{"formula": "YCuO3", "sg": "Pnma", "case": "(100) surface, 9.3 Å film", "xc": "PBEsol+U", "remark": "doubtful: it includes the strain energy of another functional's geometry", "surface formation energy [J m⁻²]": 1.23}
{"formula": "CuPd2Hf", "sg": "Pmmn", "case": "(100) face, 6.8 Å film", "xc": "r2SCAN+SOC", "remark": "doubtful: it includes the strain energy of another functional's geometry", "surface formation energy [J m⁻²]": 1.69}
{"formula": "AlNiScO4", "sg": "Imma", "case": "neutral O vacancy (2-fold site), 28-atom cell, from the pure elements", "xc": "GGA-PBEsol", "remark": "not the ground state", "E_form [eV]": 4.88}
{"formula": "TiHf2N", "sg": "Immm", "xc": "MS0", "calculated energy band gap [eV]": 0.00}
{"formula": "GaPt2Mg4Ge", "case": "thin (11-20)-oriented layer, about 11 Å thick (on the ordered crystal's own axes), with Cd for the outermost Mg", "xc": "WC", "electron work function [eV]": 4.33}
{"formula": "Sr4PSbCl2", "sg": "P2/m", "xc": "PET-MAD-S 1.6 (machine-learned potential)", "θD^el [K]": 240.8}
{"formula": "TaZr2Se2S3Te", "sg": "Cm", "xc": "r2SCAN+D3(BJ)", "Se–neighbour distance averaged over the 3 closest atoms [Å]": 2.641, "S–neighbour distance averaged over the 3 closest atoms [Å]": 2.536}
{"formula": "Au4MgSr2Ge3", "sg": "C222", "xc": "DFT-LDA", "density of electronic states g(E) within roughly 0.4 eV on either side of the Fermi level [states/eV per atom]": 0.412}